Relaxed structures from a DFT study of these cases:
- an O vacancy with added H near the interface of Al2O3 on In-terminated InAs(001)
- an O vacancy near the interface of Al2O3 on In-terminated InAs(001)

They can include metastable forms and reference structures, such as a clean host or a free molecule. Learned potentials proposed many of the starting structures, and made any amorphous part.

A periodic cell (Al62As40H3In48O103, charge +1), relaxed in r2SCAN:
256
Lattice="12.2171 0 0 0 12.2171 0 -0.1269 -0.2775 28.9809" pbc="T T T"
In 3.271 5.45 0.018
In 2.658 0.188 0.327
In 6.302 8.731 0.508
In 11.938 9.057 0.532
In 6.155 3 0.611
In 8.956 6.119 0.567
In 9.218 11.835 0.633
As 1.376 4.187 1.436
As 4.443 7.31 1.657
As 1.466 10.582 1.798
As 10.732 1.344 1.883
As 4.409 1.478 1.855
As 7.41 10.585 1.999
As 7.557 4.566 2.13
As 10.639 7.411 2.082
In 3.022 8.97 3.231
In 2.871 3.008 3.329
In 0.093 5.809 3.254
In 9.171 2.932 3.39
In 9.062 9.035 3.429
In 5.913 12.154 3.447
In 5.922 6.032 3.501
In 0.026 12.077 3.453
As 1.522 7.443 4.816
As 7.582 1.405 4.889
As 4.43 4.434 4.946
As 10.733 4.425 4.9
As 4.467 10.496 4.889
As 10.644 10.551 4.919
As 1.504 1.423 4.952
As 7.541 7.526 4.964
In 6.044 2.92 6.427
In 9.144 5.965 6.391
In 12.181 8.962 6.379
In 3.009 12.067 6.444
In 9.104 12.082 6.435
In 12.176 2.91 6.483
In 3.007 6.019 6.483
In 6.048 9.058 6.472
As 7.595 4.455 7.936
As 1.472 10.518 7.931
As 4.554 1.366 7.982
As 10.624 1.394 7.974
As 1.498 4.451 7.982
As 4.578 7.504 8.014
As 10.659 7.468 7.97
As 7.585 10.569 7.991
In -0.042 12.069 9.449
In 3.032 2.93 9.492
In 9.097 2.934 9.486
In -0.018 5.949 9.517
In 6.11 5.953 9.541
In 9.105 9.001 9.489
In 3.064 9.083 9.483
In 6.077 12.077 9.551
As 1.499 1.377 10.999
As 10.68 4.385 11.033
As 1.597 7.48 10.96
As 10.645 10.568 10.969
As 7.595 1.422 11.055
As 4.571 4.399 11.069
As 7.617 7.484 11.088
As 4.526 10.597 11.106
In 0.119 9.108 12.364
In 9.139 12.09 12.524
In 3.046 0 12.636
In 12.144 2.791 12.569
In 3.077 5.985 12.571
In 9.26 5.988 12.565
In 5.962 8.93 12.603
In 6.034 2.849 12.653
As 10.919 7.587 13.882
As 1.476 4.38 14.019
As 7.693 4.383 14.022
As 7.512 10.607 13.968
As 1.358 10.747 14.018
As 10.678 1.248 14.218
As 4.556 7.382 14.253
As 4.572 1.384 14.367
H 8.341 7.371 15.078
In 9.246 9.15 15.225
In 2.982 9.319 15.389
In 8.933 2.657 15.548
In 0.09 6.016 15.472
In 3.178 3.253 15.631
In 6.885 6.277 15.632
In 6.12 11.861 15.852
In 11.96 11.859 15.921
O 7.366 1.427 16.244
O 11.046 9.968 16.29
O 4.702 10.125 16.309
H 3.712 4.815 16.638
O 10.879 5.676 16.808
O 6.722 8.004 16.792
O 1.527 6.692 16.929
O 1.45 -0.028 17.191
Al 5.18 8.678 17.224
O 8.256 10.306 17.204
O 7.968 5.399 17.362
O 1.838 9.494 17.442
O 2.422 2.556 17.458
O 9.428 3.063 17.543
Al 9.507 6.282 17.558
O 4.161 7.345 17.576
O 9.433 8.075 17.642
O 11.591 1.367 17.689
Al 3.014 6.066 17.795
Al 10.721 9.313 17.869
Al 7.277 1.435 17.99
Al 1.074 1.5 18.006
Al 7.737 8.776 18.02
O 6.111 0.105 18.13
Al 1.226 8.005 18.066
Al 1.974 10.998 18.354
Al 8.408 4.063 18.576
O 5.934 9.555 18.603
Al 8.739 11.248 18.588
O 8.768 0.758 18.655
Al 10.343 2.046 18.765
O 6.938 2.985 18.78
O 10.453 10.786 18.802
O 11.909 8.431 18.862
O 2.541 4.807 19.047
Al 5.197 11.144 19.022
O 3.52 11.247 18.983
Al 2.871 3.072 19.11
O 9.489 5.646 19.269
O 2.215 7.283 19.33
O 5.418 5.118 19.44
O 7.48 7.645 19.452
O 1.624 1.925 19.71
O 11.718 3.393 19.676
O 8.097 10.102 19.823
O 0.841 11.451 19.8
Al 6.184 6.518 19.972
O 4.29 2.595 20.074
O 9.331 3.229 20.06
Al 5.825 3.561 20.055
Al 10.8 4.789 20.243
O -0.077 6.059 20.186
Al 11.279 11.524 20.154
O 10.749 0.983 20.346
Al 1.675 5.623 20.428
O 5.133 7.863 20.403
Al 6.505 9.121 20.36
Al 11.563 7.73 20.529
Al 3.404 7.841 20.516
Al 8.862 6.629 20.732
O 5.58 10.699 20.796
O 9.828 8.11 20.854
Al 0.498 2.708 21.005
O 2.916 9.375 21.214
Al 1.614 -0.082 21.31
O 7.297 6.084 21.3
Al 9.918 2.205 21.399
Al 8.945 9.722 21.388
O 1.455 4.17 21.539
O 2.926 6.442 21.484
O 10.607 10.521 21.483
O 3.357 0.006 21.583
O 5.926 1.031 21.647
Al 4.216 1.596 21.62
O 6.665 3.556 21.61
O 10.007 5.525 21.695
O 0.265 8.207 21.901
Al 4.06 10.561 21.938
O 7.348 8.819 21.991
O 0.946 1.313 22.085
O 11.268 2.835 22.344
O 8.276 11.204 22.25
Al 6.566 11.695 22.282
O 0.832 10.918 22.363
O 8.717 1.69 22.519
Al 1.603 9.309 22.467
Al 6.983 2.138 22.635
Al 6.979 5.135 22.751
O 3.809 2.638 22.918
Al 3.9 6.376 22.942
O 5.164 5.139 22.969
O 4.755 7.873 23.124
Al 11.429 10.787 23.054
O 5.34 10.852 23.184
Al 1.312 4.562 23.302
O -0.038 5.642 23.396
Al 6.459 8.129 23.423
Al 8.929 0.14 23.512
O 10.822 0.226 23.474
Al -0.053 1.608 23.541
O 8.448 4.423 23.489
Al 10.264 5.232 23.495
O 2.984 10.364 23.577
O 7.093 0.504 23.812
Al -0.034 7.477 23.751
O 1.755 8.2 23.8
Al 4.718 3.703 23.909
O 2.703 5.506 24.017
O 7.125 6.59 24.015
O 11.52 9.39 24.111
O 6.311 2.85 24.172
O 0.907 3.114 24.224
O 10.334 6.892 24.22
Al 4.229 11.281 24.444
O 4.473 0.661 25.034
O 6.514 9.047 24.998
Al 2.651 9.14 25.035
O 8.905 11.253 24.956
Al 8.331 3.626 25.077
O 0.682 0.842 25.162
O 10.095 4.122 25.184
Al 6.453 1.255 25.347
O 4.472 4.533 25.525
O 0.289 7.51 25.631
Al 7.437 10.43 25.578
Al 3.303 5.898 25.69
O 3.545 7.697 25.731
O 8.163 1.989 25.836
Al 1.271 2.432 25.816
Al 7.278 6.389 25.809
O 4.168 10.126 25.782
Al 11.967 9.286 25.862
Al 10.413 6.951 25.975
O 1.421 10.116 25.978
O 7.243 4.6 26.138
Al 5.156 8.397 26.222
O 6.41 11.716 26.243
O 11.377 10.943 26.355
Al 0.693 11.763 26.386
O 8.723 7.087 26.496
Al 4.062 1.389 26.598
O 2.757 2.426 26.617
O 5.833 6.855 26.637
Al 9.69 11.109 26.585
O 5.609 2.24 26.681
Al 10.893 4.023 26.75
Al 5.637 4.04 26.757
O 10.667 8.495 26.849
O 0.166 3.12 26.965
O 11.341 5.717 26.98
O 8.364 9.948 26.976
O 2.221 5.638 27.05
Al 0.696 6.598 27.128
Al 5.055 10.966 27.124
Al 8.707 1.78 27.558
O 3.987 -0.021 27.716
O 9.478 0.2 27.684
O 5.446 9.389 27.748
O 10.038 2.903 27.826
Al 9.084 8.558 27.77
O 0.958 0.372 27.951
H 9.101 5.027 28.082
O 4.992 4.248 28.385
O 0.887 7.638 28.459
O 7.525 1.619 28.795
In 11.914 2.065 28.77
O 10.03 9.766 28.924
O 8.028 7.731 28.958

A periodic cell (Al62As40H3In48O103, charge +1), relaxed in r2SCAN:
256
Lattice="12.2171 0 0 0 12.2171 0 -0.1269 -0.2775 28.9809" pbc="T T T"
In 3.259 5.454 0.01
In 2.649 0.185 0.326
In 8.955 6.114 0.546
In 6.305 8.732 0.511
In 11.941 9.053 0.535
In 6.147 3.005 0.606
In 9.227 11.833 0.631
As 1.388 4.168 1.437
As 4.456 7.293 1.657
As 4.421 1.456 1.848
As 1.48 10.564 1.797
As 10.749 1.332 1.88
As 7.43 10.571 2.004
As 7.575 4.549 2.12
As 10.65 7.383 2.065
In 3.036 8.944 3.232
In 2.888 2.979 3.329
In 0.1 5.785 3.251
In 9.181 2.909 3.388
In 9.081 9.003 3.423
In 5.926 12.133 3.447
In 5.94 6.006 3.499
In 0.04 12.054 3.451
As 1.54 7.406 4.815
As 7.607 1.368 4.89
As 4.46 4.392 4.942
As 10.754 4.389 4.898
As 4.491 10.461 4.885
As 10.673 10.508 4.913
As 1.532 1.384 4.952
As 7.572 7.487 4.963
In 6.07 2.874 6.434
In 9.169 5.919 6.399
In -0.006 8.927 6.388
In 3.037 12.021 6.448
In 9.13 12.031 6.427
In -0.014 2.872 6.478
In 3.021 5.963 6.474
In 6.077 9.018 6.464
As 7.635 4.391 7.945
As 1.516 10.468 7.948
As 4.59 1.306 7.989
As 10.668 1.331 7.957
As 1.539 4.383 7.989
As 4.609 7.442 7.985
As 10.702 7.411 7.974
As 7.617 10.518 7.989
In 3.06 2.848 9.514
In 9.143 2.846 9.482
In 0.035 5.894 9.523
In 6.116 5.88 9.522
In 9.135 8.938 9.48
In 3.121 9.012 9.479
In 0.014 12.041 9.459
In 6.117 12.018 9.563
As 10.684 10.521 10.937
As 10.755 4.28 11.013
As 1.692 7.384 10.961
As 1.564 1.298 11.064
As 7.632 1.361 11.073
As 4.616 4.307 11.078
As 7.616 7.417 11.051
As 4.578 10.517 11.113
In 0.186 9.056 12.274
In 9.206 5.823 12.451
In 9.194 12.029 12.519
In 0.029 2.77 12.626
In 3.158 5.88 12.616
In 5.997 8.853 12.626
In 3.128 -0.108 12.696
In 6.063 2.768 12.697
As 10.953 7.41 13.619
As 7.619 10.483 13.965
As 1.462 10.552 14.013
As 7.713 4.326 14.061
As 10.732 1.2 14.21
As 1.545 4.365 14.155
As 4.612 7.308 14.287
As 4.722 1.189 14.422
In 9.441 8.968 15.021
H 8.516 7.253 15.247
In 0.093 6.144 15.438
In 8.973 2.575 15.553
In 3.239 3.006 15.611
In 6.905 6.306 15.607
In 2.801 8.988 15.575
In 12.054 11.729 15.77
In 6.351 11.589 16.021
O 11.025 9.921 16.243
O 7.408 1.357 16.261
O 4.617 10.002 16.306
O 1.454 7.359 16.442
O 6.718 8.06 16.777
H 4.176 4.506 16.862
O 10.944 5.915 16.881
O 1.369 -0.039 17.197
O 8.028 10.497 17.235
Al 5.151 8.639 17.266
O 7.948 5.474 17.385
O 2.388 2.526 17.464
O 9.415 3.119 17.532
Al 9.482 6.397 17.558
O 11.53 1.433 17.698
O 9.372 8.2 17.663
O 2.024 9.546 17.68
O 4.286 7.208 17.765
Al 10.732 9.345 17.856
Al 0.995 1.502 17.987
Al 7.255 1.487 17.996
Al 1.278 8.029 18.043
Al 7.695 8.878 18.002
O 6.113 0.157 18.21
Al 3.988 5.574 18.179
Al 1.995 11.096 18.427
Al 8.418 4.129 18.561
O 5.831 9.595 18.637
Al 8.685 11.333 18.619
O 8.736 0.843 18.717
O 6.903 3.077 18.743
Al 10.316 2.102 18.775
O 11.918 8.472 18.835
O 10.403 10.833 18.761
O 3.501 11.545 19.049
Al 2.825 2.996 19.125
O 2.662 4.764 19.088
Al 5.15 11.219 19.069
O 9.476 5.705 19.262
O 5.333 5.178 19.377
O 2.095 7.285 19.394
O 7.427 7.712 19.433
O 1.558 1.916 19.714
O 11.685 3.431 19.684
O 8.063 10.138 19.82
O 0.809 11.494 19.831
Al 5.802 3.552 20.049
Al 6.171 6.594 19.972
O 4.28 2.597 20.073
O 9.298 3.285 20.059
Al 11.244 11.569 20.125
Al 10.782 4.835 20.24
O 12.115 6.078 20.18
O 10.729 1.029 20.359
Al 1.674 5.67 20.375
O 5.089 7.882 20.447
Al 6.464 9.166 20.366
Al 11.574 7.768 20.488
Al 3.337 7.876 20.495
Al 8.861 6.658 20.737
O 9.821 8.141 20.834
O 5.546 10.73 20.828
Al 0.459 2.74 21.009
O 7.276 6.059 21.237
O 2.893 9.417 21.212
Al 1.584 -0.046 21.338
Al 9.889 2.251 21.397
Al 8.93 9.745 21.374
O 1.435 4.202 21.509
O 2.942 6.45 21.471
O 10.586 10.561 21.462
Al 4.194 1.608 21.645
O 6.63 3.581 21.587
O 3.325 0.034 21.656
O 5.903 1.055 21.657
O 9.978 5.551 21.697
O 0.239 8.236 21.893
O 7.331 8.825 21.981
Al 4.034 10.582 21.978
O 0.915 1.355 22.098
O 8.252 11.216 22.255
Al 6.544 11.718 22.298
O 11.231 2.879 22.358
O 0.816 10.948 22.39
O 8.688 1.712 22.504
Al 1.572 9.334 22.461
Al 6.962 2.166 22.633
Al 6.971 5.17 22.747
O 3.786 2.687 22.909
Al 3.89 6.413 22.939
O 5.16 5.174 22.954
Al 11.402 10.814 23.045
O 4.74 7.907 23.161
O 5.334 10.867 23.212
Al 1.308 4.588 23.276
O -0.048 5.662 23.383
Al 6.444 8.166 23.43
Al 8.91 0.163 23.508
O 10.796 0.253 23.474
Al -0.082 1.644 23.55
O 8.427 4.43 23.474
Al 10.265 5.241 23.488
O 2.976 10.378 23.593
Al -0.054 7.496 23.735
O 7.078 0.532 23.813
O 1.739 8.219 23.787
Al 4.701 3.742 23.904
O 2.698 5.528 24.006
O 7.128 6.618 23.988
O 11.493 9.411 24.1
O 6.288 2.878 24.162
O 0.895 3.149 24.218
O 10.319 6.903 24.209
Al 4.218 11.299 24.466
O 4.459 0.687 25.033
O 6.511 9.065 25.009
Al 2.634 9.154 25.031
O 8.885 11.277 24.955
Al 8.319 3.645 25.07
O 0.66 0.875 25.163
O 10.082 4.136 25.175
Al 6.437 1.277 25.348
O 4.462 4.56 25.52
O 0.273 7.528 25.617
Al 7.426 10.45 25.589
Al 3.287 5.919 25.684
O 3.52 7.716 25.741
O 8.149 2.01 25.833
Al 1.261 2.466 25.81
Al 7.268 6.415 25.793
Al 11.952 9.307 25.849
O 4.157 10.14 25.798
Al 10.402 6.973 25.962
O 1.406 10.136 25.967
O 7.23 4.625 26.119
Al 5.137 8.417 26.224
O 6.394 11.735 26.245
O 11.365 10.965 26.343
Al 0.68 11.786 26.378
O 8.711 7.112 26.48
Al 4.049 1.411 26.599
O 2.745 2.449 26.614
O 5.818 6.871 26.616
Al 9.681 11.134 26.575
O 5.597 2.265 26.676
Al 10.877 4.041 26.746
Al 5.628 4.065 26.751
O 10.657 8.516 26.837
O 0.154 3.143 26.962
O 2.205 5.644 27.04
O 11.324 5.736 26.97
O 8.36 9.973 26.984
Al 0.684 6.612 27.113
Al 5.048 10.981 27.137
Al 8.699 1.792 27.555
O 3.977 -0.001 27.714
O 9.477 0.216 27.684
O 10.029 2.917 27.824
Al 9.081 8.574 27.768
O 5.441 9.402 27.756
O 0.952 0.381 27.949
H 9.068 5.038 28.046
O 4.988 4.262 28.382
O 0.886 7.647 28.444
O 7.511 1.623 28.782
In 11.912 2.075 28.765
O 8.029 7.732 28.949
O 10.034 9.762 28.931

A periodic cell (Al62As40H3In48O103, net moment 1 μB), relaxed in r2SCAN:
256
Lattice="12.2171 0 0 0 12.2171 0 -0.1269 -0.2775 28.9809" pbc="T T T"
In 3.247 5.425 0.02
In 2.649 0.176 0.332
In 8.965 6.115 0.52
In 6.3 8.716 0.49
In 11.933 9.051 0.524
In 6.133 2.953 0.601
In 9.202 11.831 0.627
As 1.402 4.119 1.448
As 4.469 7.257 1.627
As 1.498 10.533 1.779
As 10.754 1.267 1.908
As 4.426 1.412 1.859
As 10.677 7.344 2.042
As 7.434 10.529 1.997
As 7.603 4.508 2.061
In 0.113 5.731 3.235
In 3.05 8.898 3.192
In 2.9 2.935 3.334
In 9.19 2.867 3.358
In 5.964 5.959 3.448
In 9.095 8.952 3.391
In 0.063 11.989 3.449
In 5.933 12.081 3.44
As 1.579 7.341 4.769
As 1.559 1.314 4.938
As 7.631 1.312 4.85
As 4.506 4.336 4.906
As 10.775 4.319 4.869
As 7.599 7.415 4.923
As 4.512 10.385 4.855
As 10.703 10.429 4.885
In 0.031 8.837 6.339
In -0.007 2.783 6.446
In 6.101 2.803 6.4
In 9.184 5.835 6.36
In 3.05 5.891 6.426
In 6.103 8.939 6.422
In 3.062 11.937 6.417
In 9.151 11.959 6.371
As 4.644 1.202 7.933
As 10.682 1.229 7.922
As 1.57 4.292 7.92
As 7.68 4.288 7.917
As 4.655 7.344 7.941
As 10.757 7.301 7.904
As 1.541 10.377 7.905
As 7.667 10.424 7.93
In 3.093 2.74 9.412
In 9.212 8.84 9.383
In 3.158 8.912 9.405
In 0.012 11.917 9.415
In 9.172 2.734 9.469
In 0.038 5.75 9.467
In 6.158 5.778 9.478
In 6.189 11.931 9.508
As 1.7 7.277 10.856
As 10.715 10.38 10.923
As 1.53 1.244 10.951
As 10.802 4.137 11.004
As 4.652 4.17 10.98
As 7.765 7.273 10.952
As 4.66 10.381 11.019
As 7.72 1.206 11.073
In 0.163 8.843 12.236
In 3.099 11.992 12.433
In 3.123 5.724 12.452
In 9.276 5.679 12.456
In 6.227 8.772 12.467
In 6.097 2.634 12.604
In 9.286 11.879 12.575
In 0.029 2.611 12.668
As 11.041 7.205 13.721
As 1.569 10.371 13.869
As 7.759 4.145 14.01
As 4.887 7.005 13.958
As 7.667 10.367 14.031
As 1.607 4.257 14.099
As 4.519 1.136 14.176
As 10.939 0.899 14.294
In 3.412 8.905 14.833
H 8.354 7.126 15.018
In 9.459 8.759 15.018
In 9.007 2.281 15.339
In 3.462 3.119 15.555
In 0.121 5.85 15.559
In 6.944 6.051 15.643
In 6.014 11.731 15.676
In 0.176 11.3 15.881
O 7.334 1.161 16.008
O 4.716 9.973 16.095
O 11.039 9.723 16.218
H 4.653 4.215 16.263
O 6.663 7.842 16.759
O 10.949 5.289 16.879
O 1.312 6.95 17.003
Al 5.181 8.665 17.18
O 1.27 0.277 17.303
O 4.062 7.363 17.293
O 8.927 2.699 17.375
O 2.393 2.821 17.387
O 9.472 7.823 17.399
O 8.057 5.34 17.515
O 1.342 9.926 17.534
O 8.554 10.017 17.459
Al 9.675 6.088 17.645
Al 7.225 1.382 17.758
Al 10.42 9.389 17.812
O 6.015 0.062 17.929
Al 0.922 1.877 17.928
O 11.457 2.002 17.872
Al 7.832 8.454 17.868
Al 2.759 6.503 17.956
Al 0.977 8.346 18.066
Al 8.156 3.841 18.443
O 5.853 9.594 18.544
Al 1.817 11.309 18.487
O 8.583 0.655 18.655
Al 9.971 1.907 18.747
O 6.675 2.852 18.669
Al 8.699 11.181 18.732
O 10.469 10.901 18.828
O 11.645 8.505 18.89
Al 5.121 11.192 18.947
O 3.443 11.335 18.941
Al 2.896 3.313 19.015
O 2.521 5.08 19.058
O 2.227 7.712 19.235
O 5.509 5.172 19.412
O 9.753 5.991 19.408
O 7.499 7.717 19.456
O 1.558 2.301 19.627
O 9.157 3.235 19.825
Al 5.793 3.587 20.034
Al 6.207 6.581 20.014
O 8.015 10.245 20.012
O 0.778 11.697 19.981
O 4.196 2.753 20.099
Al 11.193 11.667 20.227
O 0.052 6.249 20.297
Al 6.494 9.233 20.315
O 10.581 1.087 20.367
Al 10.905 5.113 20.414
O 5.119 7.936 20.354
O 11.471 3.515 20.515
Al 3.395 8.074 20.521
Al 1.721 5.729 20.581
Al 11.501 7.918 20.576
O 5.499 10.806 20.748
Al 8.883 6.726 20.834
O 9.783 8.23 21.04
Al 0.739 2.878 21.065
O 7.304 6.181 21.347
O 2.878 9.56 21.255
Al 10.014 2.528 21.391
Al 1.495 0.051 21.529
O 2.942 6.65 21.46
Al 8.885 9.808 21.512
O 3.253 0.182 21.627
Al 4.177 1.74 21.644
O 6.646 3.653 21.58
O 1.64 4.286 21.643
O 10.563 10.635 21.555
O 5.87 1.158 21.658
O 9.966 5.586 21.816
O 0.256 8.374 21.913
Al 4.029 10.747 21.93
O 7.276 8.889 22.005
O 0.761 1.512 22.163
Al 6.555 11.835 22.281
O 8.703 1.767 22.351
O 8.228 11.262 22.361
Al 1.58 9.438 22.525
O 0.78 11.043 22.548
Al 7.01 2.26 22.623
Al 6.982 5.201 22.779
O 3.736 2.766 22.944
Al 3.913 6.496 22.938
O 10.901 3.087 22.956
O 5.153 5.233 22.96
O 4.742 7.987 23.134
Al 11.351 10.859 23.151
O 5.315 11.006 23.168
O 0.062 5.716 23.34
Al 1.404 4.652 23.417
Al 6.445 8.198 23.432
Al 8.921 0.294 23.479
O 10.779 0.317 23.544
O 8.392 4.405 23.546
Al 10.351 5.03 23.546
O 2.975 10.48 23.61
Al 11.989 1.804 23.699
O 7.101 0.665 23.796
Al -0.048 7.507 23.783
O 1.749 8.295 23.814
Al 4.696 3.805 23.92
O 2.763 5.642 24.045
O 7.104 6.653 24.03
O 6.253 2.931 24.173
O 11.447 9.411 24.154
O 0.963 3.235 24.335
O 10.398 6.785 24.263
Al 4.233 11.368 24.471
O 8.878 11.376 24.949
O 4.443 0.756 25.049
O 6.503 9.127 24.996
Al 2.638 9.23 25.055
O 0.582 0.968 25.247
Al 8.309 3.697 25.161
Al 6.427 1.349 25.342
O 10.025 4.212 25.361
O 4.459 4.593 25.552
O 0.339 7.557 25.646
Al 7.441 10.505 25.561
Al 3.355 6.008 25.731
Al 7.248 6.447 25.819
O 3.533 7.803 25.761
O 4.173 10.207 25.8
O 8.129 2.058 25.891
Al 1.246 2.524 25.923
Al 11.957 9.305 25.889
Al 10.393 6.929 25.999
O 1.401 10.191 25.985
O 7.199 4.669 26.186
Al 5.149 8.492 26.224
O 6.398 11.784 26.213
O 11.355 10.963 26.364
Al 0.651 11.822 26.403
O 8.699 7.147 26.479
Al 9.676 11.195 26.546
Al 4.043 1.447 26.632
O 5.789 6.926 26.622
O 5.594 2.291 26.71
O 2.73 2.471 26.729
Al 5.61 4.082 26.786
Al 10.832 4.09 26.914
O 10.683 8.48 26.875
O 8.389 9.998 26.944
O 0.117 3.18 27.066
O 2.244 5.683 27.053
O 11.368 5.772 27.051
Al 0.721 6.65 27.142
Al 5.075 11.035 27.141
Al 8.689 1.794 27.603
O 3.993 0.029 27.732
O 9.506 0.239 27.695
Al 9.088 8.597 27.76
O 5.472 9.457 27.755
O 0.943 0.382 27.979
O 9.999 2.92 27.96
H 9.123 5.094 27.988
O 4.987 4.26 28.418
O 0.943 7.688 28.468
O 7.491 1.524 28.81
In 11.904 2.048 28.833
O 8.032 7.732 28.932
O 10.017 9.755 28.949
